DFT results

Mn₂Fe₆O₁₁ [P1, no. 1] was studied in r2SCAN+rVV10, where its energy gain of noncollinear order over the lowest collinear state equals 0.0 meV per magnetic atom, its energy gain of noncollinear order at fixed geometry equals 0.0 meV per magnetic atom, its energy gain of noncoplanar order over the lowest coplanar or collinear state equals 0.0 meV per magnetic atom, its energy gain of the lowest magnetic state found (collinear or noncollinear) over the trial's own order equals 0.0 meV per magnetic atom, its net magnetic moment per magnetic atom with unconstrained spin directions equals 0.00 μ_B and its magnetization allowing for noncollinear spins equals 0.00 T.
MnScO3 [P63cm] was studied in r2SCAN meta-GGA, where its energy gain of noncollinear order over the lowest collinear state equals 10.8 meV per magnetic atom, its energy gain of noncollinear order at fixed geometry equals 11.1 meV per magnetic atom, its energy gain of noncoplanar order over the lowest coplanar or collinear state equals 0.0 meV per magnetic atom, its energy gain of the lowest magnetic state found (collinear or noncollinear) over the trial's own order equals 10.8 meV per magnetic atom, its angle between the nearest non-collinear spins equals 120 ° and its net magnetic moment per magnetic atom with unconstrained spin directions equals 0.00 μ_B.
Within r2SCAN meta-GGA, Fe2P-type Mn₂P is found to have an energy gain of noncollinear order over the lowest collinear state of 12.1 meV per magnetic atom, an energy gain of noncollinear order at fixed geometry of 18.1 meV per magnetic atom, an energy gain of the lowest magnetic state found (collinear or noncollinear) over the trial's own order of 12.1 meV per magnetic atom and a stabilisation of the most favourable collinear or non-collinear magnetic structure with respect to FM of 38 meV per magnetic atom.
Mn₃Si [Pm3̄m, no. 221] was studied in r2SCAN meta-GGA, where its energy gain of noncollinear order over the lowest collinear state equals 89.3 meV per magnetic atom, its energy gain of noncollinear order at fixed geometry equals 83.9 meV per magnetic atom, its energy gain of the lowest magnetic state found (collinear or noncollinear) over the trial's own order equals 89.3 meV per magnetic atom, its angle between the nearest non-collinear spins equals 105 °, its net magnetic moment per magnetic atom with unconstrained spin directions equals 1.26 μ_B and its magnetization allowing for noncollinear spins equals 0.86 T.
LiMnO2 [P1] was studied in r2SCAN meta-GGA, where its energy gain of noncollinear order over the lowest collinear state equals 0.0 meV per magnetic atom, its energy gain of noncollinear order at fixed geometry equals 0.0 meV per magnetic atom, its energy gain of noncoplanar order over the lowest coplanar or collinear state equals 0.0 meV per magnetic atom, its energy gain of the lowest magnetic state found (collinear or noncollinear) over the trial's own order equals 0.0 meV per magnetic atom, its net magnetic moment per magnetic atom with unconstrained spin directions equals 0.80 μ_B and its magnetization allowing for noncollinear spins equals 0.26 T.
Within r2SCAN+U, LiMn₃O₂(BO₃) [Ama2, no. 40] is found to have an energy gain of noncollinear order over the lowest collinear state of 3.8 meV per magnetic atom, an energy gain of noncollinear order at fixed geometry of 2.2 meV per magnetic atom, an energy gain of the lowest magnetic state found (collinear or noncollinear) over the trial's own order of 3.8 meV per magnetic atom and a stabilisation of the most favourable collinear or non-collinear magnetic structure with respect to FM of 111 meV per magnetic atom.
Within r2SCAN meta-GGA, Tl₄Ca₃Mn₂S₇ [P3m1, no. 156] is found to have an energy gain of noncollinear order over the lowest collinear state of 0.0 meV per magnetic atom, an energy gain of noncollinear order at fixed geometry of 0.0 meV per magnetic atom, an energy gain of noncoplanar order over the lowest coplanar or collinear state of 0.0 meV per magnetic atom, an energy gain of the lowest magnetic state found (collinear or noncollinear) over the trial's own order of 0.0 meV per magnetic atom, a net magnetic moment per magnetic atom with unconstrained spin directions of 0.00 μ_B and a magnetization allowing for noncollinear spins of 0.00 T.
Within r2SCAN+U, SrMn₃O₄ [I4̄2m, no. 121] is found to have an energy gain of noncollinear order over the lowest collinear state of 6.7 meV per magnetic atom, an energy gain of noncollinear order at fixed geometry of 7.9 meV per magnetic atom, an energy gain of noncoplanar order over the lowest coplanar or collinear state of 0.0 meV per magnetic atom, an energy gain of the lowest magnetic state found (collinear or noncollinear) over the trial's own order of 6.7 meV per magnetic atom, an angle between the nearest non-collinear spins of 123 ° and a net magnetic moment per magnetic atom with unconstrained spin directions of 0.15 μ_B.
Within r2SCAN meta-GGA, Co₃Fe₃O₈ [C2/m, no. 12] is found to have an energy gain of noncollinear order over the lowest collinear state of 0.0 meV per magnetic atom, an energy gain of noncollinear order at fixed geometry of 0.0 meV per magnetic atom, an energy gain of noncoplanar order over the lowest coplanar or collinear state of 0.0 meV per magnetic atom, an energy gain of the lowest magnetic state found (collinear or noncollinear) over the trial's own order of 0.0 meV per magnetic atom, a net magnetic moment per magnetic atom with unconstrained spin directions of 0.20 μ_B and a magnetization allowing for noncollinear spins of 0.08 T.
MnIrSi [Pnma, no. 62] was studied in r2SCAN meta-GGA, where its energy gain of noncollinear order over the lowest collinear state equals 0.0 meV per magnetic atom, its energy gain of noncollinear order at fixed geometry equals 2.6 meV per magnetic atom, its energy gain of noncoplanar order over the lowest coplanar or collinear state equals 0.0 meV per magnetic atom, its energy gain of the lowest magnetic state found (collinear or noncollinear) over the trial's own order equals 0.0 meV per magnetic atom, its net magnetic moment per magnetic atom with unconstrained spin directions equals 0.00 μ_B and its magnetization allowing for noncollinear spins equals 0.00 T.
Within r2SCAN meta-GGA, CoCr₅S₈ [I4̄m2, no. 119] is found to have an energy gain of noncollinear order over the lowest collinear state of 0.0 meV per magnetic atom, an energy gain of noncollinear order at fixed geometry of 0.0 meV per magnetic atom, an energy gain of noncoplanar order over the lowest coplanar or collinear state of 0.0 meV per magnetic atom, an energy gain of the lowest magnetic state found (collinear or noncollinear) over the trial's own order of 0.0 meV per magnetic atom, a net magnetic moment per magnetic atom with unconstrained spin directions of 2.17 μ_B and a magnetization allowing for noncollinear spins of 0.61 T.